Crystal & Space group & Case & Method & Remark & Defect formation enthalpy ΔH$_f$ [eV] \\
\hline
Cs2Se & Pnma & neutral Cs vacancy (3-fold site), 24-atom cell, Cs-rich & DFT (PBEsol) & - & 2.38 \\
NaLi3H4 & Pm-3m & neutral Na vacancy, 32-atom cell, from the pure elements & PBE+D3(BJ) & doubtful: it includes the strain energy of another functional's geometry & 3.38 \\
Li$_2$VAlO$_4$ & No. 59 & neutral Li$_{V}$ defect, 32-atom supercell, referenced to the pure elements & DFT (PBEsol) & - & -1.96 \\
PbGeC2 & P3m1 & neutral C-on-Ge antisite (site 2 of 2), 32-atom cell, from the pure elements & MACE-MPA-0 (machine-learned potential) & - & 2.33 \\
ordered Hf$_{0.5}$Ti$_{0.5}$O$_2$ & No. 7 & neutral V$_{Ti}$ defect, 24-atom supercell, referenced to the pure elements & AM05 & doubtful: it includes the strain energy of another functional's geometry & 15.46 \\
TiMoS$_2$Te$_2$ & No. 156 & neutral Ti$_{Mo}$ defect, 24-atom supercell, referenced to the pure elements & rev-vdW-DF2 & - & -0.96 \\
CoCu$_2$Al & No. 166 & neutral V$_{Cu}$ defect, 36-atom supercell, referenced to the pure elements & DFT (PBEsol) & - & 1.30 \\
ordered W$_{0.25}$Mo$_{0.75}$Se$_2$ & No. 187 & neutral V$_{Se}$ defect (site 3 of 4), 36-atom supercell, referenced to the pure elements & PBE+D3(BJ) & - & 3.10 \\
Ti$_4$AlC$_2$As & No. 187 & neutral Al$_{As}$ defect, 32-atom supercell, referenced to the pure elements & DFT (PBEsol) & - & 0.96 \\
SnPtSe$_4$ & No. 164 & neutral V$_{Se}$ defect (next to 3 Sn), 24-atom supercell, referenced to the pure elements & PBE+D3(BJ) & doubtful: it relaxed to a cell whose proportions differ from the given one's by over 8% & 1.45 \\
ordered Sb$_2$Se$_{0.5}$Te$_{2.5}$ & No. 2 & neutral Se$_{Te}$ defect (site 1 of 3), 30-atom supercell, referenced to the pure elements & rev-vdW-DF2 & - & -0.12 \\
ZnS & No. 8 & neutral V$_{S}$ defect (site 5 of 5), 30-atom supercell, Zn-rich conditions & DFT (r2SCAN) & - & 2.11 \\